Calculated properties

We ran PBEsol on K2TlAgH4 (Imm2) and found that its hole eff. mass (directional harmonic avg.) is 0.361 m_e, its Voigt–Reuss–Hill shear modulus is 15.82 GPa, its Hill-averaged Young's modulus is 38.26 GPa, its max. Γ phonon freq. (computed cell) is 1376 cm⁻¹, its 50th-percentile optical transition energy is 3.033 eV and its polycrystalline Poisson's ratio ν (Hill average) is 0.209.

When Cs2OsO2Cl4 (I4/mmm) is calculated with SG4, the hole eff. mass (directional harmonic avg.) is 3.080 m_e.

When Ca4GeTe3Se2 (P1) is calculated with r²SCAN, the hole eff. mass (directional harmonic avg.) is 0.665 m_e and the formation energy referenced to the I4 phases of Ca4GeSe5 and Ca4GeTe5 is 22.90 meV atom⁻¹.

When AgBSe2 (I-42d) is calculated with r²SCAN (remark: doubtful), the hole eff. mass (directional harmonic avg.) is 0.380 m_e.

When ordered Cs0.5Rb0.5K2OCl (P4/m) is calculated with r²SCAN-L (remark: doubtful), the hole eff. mass (directional harmonic avg.) is 1.002 m_e.

We ran WC on ordered VCoSi0.75Ge0.25 (P-43m) (remark: doubtful) and found that its hole eff. mass (directional harmonic avg.) is 0.693 m_e.

When a two-dimensional (2D) nanosheet of MgSnSi2O6 (R3) (2 layers thick) is calculated with HSE06+D3 (remark: doubtful), the hole eff. mass (directional harmonic avg.) is 7.191 m_e.

We ran r²SCAN+rVV10 on Ba3Ca3AsP5 (R3) and found that its hole eff. mass (directional harmonic avg.) is 0.723 m_e.

When BaI4 (P-1) is calculated with optB88-vdW, the hole eff. mass (directional harmonic avg.) is 1.697 m_e.

When YFeF6 (C2/m) is calculated with HSE06 (remark: doubtful), the hole eff. mass (directional harmonic avg.) is 3.404 m_e.

When a sheet of Hf2Pt3S7Se3 (Cm) (1 layer) is calculated with r²SCAN+D3(BJ), the hole eff. mass (directional harmonic avg.) is 0.257 m_e.

We ran HSE06 on Mg3HfTiMnN6 (C2) and found that its hole eff. mass (directional harmonic avg.) is 0.524 m_e and its largest atomic spin magnetic moment is 3.157 μB.

When Hf2SSe3 (P2/m) is calculated with r²SCAN+D3(BJ), the hole eff. mass (directional harmonic avg.) is 0.288 m_e.

When Pb2Bi2AsPO10 (P1) is calculated with r²SCAN (remark: doubtful), the hole eff. mass (directional harmonic avg.) is 3.233 m_e.

When Ca2HFBrCl (I212121) is calculated with r²SCAN+D3(BJ) (remark: doubtful), the hole eff. mass (directional harmonic avg.) is 1.512 m_e and the polycrystalline Poisson's ratio ν (Hill average) is 0.224.

When Al3BAs2P2 (Cm) is calculated with r²SCAN, the hole eff. mass (directional harmonic avg.) is 0.291 m_e, the Voigt–Reuss–Hill shear modulus is 58.56 GPa, the Hill-averaged Young's modulus is 145.1 GPa, the formation energy referenced to the Cm phases of Al3BAs4 and Al3BP4 is -6.700 meV atom⁻¹, the polycrystalline Poisson's ratio ν (Hill average) is 0.239 and the Vickers hardness (empirical model) is 8.843 GPa.